crystal, symmetry, system, method, electron affinity [eV]
Cu1 O1 (201), P4_2/mmc, "outermost layer Cu, subsurface O, from the bulk band edges", HSE06 hybrid DFT, 4.00
Mg1 S3 Zn2 (010), Imm2, "outermost layer ZnS, subsurface MgS, from the bulk band edges", HSE06 hybrid DFT, 3.43
Ga4 Mg1 Mn1 Se8 (102), P-4, "outermost layer MnGa2Se3, subsurface Se, from the bulk band edges", r²SCAN+rVV10, 4.09
defect chalcopyrite ZnGa2Se4 (102), I-4, "outermost layer ZnGa2Se3, subsurface Se, from the bulk band edges", r2SCAN meta-GGA, 4.22
CsReO4, Pnma, "(001) surface, ending in O over O and Re, from the bulk band edges", r2SCAN meta-GGA, 3.15
huntite-type YSc3(BO3)4 (11-23), -, "outermost layer O, subsurface 3 O, from the bulk band edges", HSE06 hybrid DFT, 1.39
Hg1 Mg2 Se4 Zn1 (110), I-42m, "outermost layer Se, subsurface 2 Mg, from the bulk band edges", HSE06 hybrid DFT, 4.15
Ca1 O3 Se1 (001), P2_1/c, "outermost layer O, subsurface Ca, from the bulk band edges", r2SCAN meta-GGA, 1.17